Calculated properties

compound  symmetry  method  result
Nb$_{2}$Ta$_{3}$C$_{2}$N$_{3}$  P3m1  r2SCAN+SOC  density of states within about 0.4 eV of the Fermi energy 0.431 states/eV per atom
ZnHgSeTe  R3m  HSE06  computed widest band gap in the vicinity of the Fermi level 0.604 eV; computed electronic gap between occupied and empty levels 0.604 eV